Computed values

r²SCAN+rVV10 predicts that a Bi3InS6(0001) slab (space group R3m) has a surface energy σ of 0.14 J/m2.
r²SCAN predicts that the (101) surface of HfPo2O6 (space group Immm) has a surface energy σ of 0.65 J/m2.
r²SCAN+U gives a Na5Mn2AlF12(12-2) slab (space group P2_1/c) a surface energy σ of 0.56 J/m2.
r²SCAN gives a LiScNiSi(210) slab (space group F-43m) (spin polarisation off) a surface energy σ of 1.57 J/m2.
r²SCAN+rVV10 gives the (111) surface of Cd2SbAs (space group Pca21) a surface energy σ of 0.59 J/m2.
r²SCAN predicts that the (010) surface of GdTaO3 (space group Amm2) has a surface energy σ of 1.71 J/m2.
r²SCAN predicts that a Sr2Al(100) slab (space group C2/m) has a surface energy σ of 0.31 J/m2.
r²SCAN gives a HfTiO4(010) slab (space group P2/c) a surface energy σ of 1.97 J/m2.
r²SCAN gives a Cs4MgBi2(010) slab (space group Pbca) a surface energy σ of 0.19 J/m2.
r²SCAN predicts that an InTaO4(110) slab (space group I4_1md) has a surface energy σ of 1.14 J/m2.
r²SCAN gives the (0001) surface of K2Mg2Zn15 (space group R-3m) a surface energy σ of 0.66 J/m2.
r²SCAN+rVV10 predicts that a Cs2CdGeTe4(112) slab (space group C2/c) (remark: perhaps lowered by a distortion) has a surface energy σ of 0.30 J/m2.
r²SCAN gives a RbKCdSn(031) slab (space group Pmmn) a surface energy σ of 0.35 J/m2.
r²SCAN gives a SiC(201) slab (space group Pa-3) a surface energy σ of 2.06 J/m2. In the lab, SiC (hexagonal, P63mc) shows a mean surface energy of 3 J/m².
r²SCAN gives the (01-12) surface of PdGaO2 (space group R-3m) a surface energy σ of 1.04 J/m2.
r²SCAN predicts that the (11-20) surface of BaHg5 (space group P6/mmm) has a surface energy σ of 0.37 J/m2.
r²SCAN predicts that a Mg2B2N(01-15) slab (space group R-3m) has a surface energy σ of 0.90 J/m2.
PBEsol gives a HfZrAl6(101) slab (space group P4/mmm) a surface energy σ of 1.81 J/m2.
r²SCAN gives a ZnMnS2(100) slab (space group Pmc2_1) a surface energy σ of 0.55 J/m2.
r²SCAN predicts that the (01-12) surface of ScInO3 (space group R-3) has a surface energy σ of 1.33 J/m2.
r²SCAN predicts that a Sc3AlH(211) slab (space group Pm-3m) has a surface energy σ of 1.36 J/m2.
r²SCAN gives a Pd7Te3(001) slab (space group C2/m) (remark: perhaps lowered by a distortion) a surface energy σ of 0.44 J/m2.
r²SCAN gives a NiCuSi(10-12) slab (space group P6_3/mmc) (spin polarisation off) a surface energy σ of 1.40 J/m2.
r²SCAN+rVV10 gives a KBaCu2Sb2(001) slab (space group P4mm) a surface energy σ of 0.30 J/m2.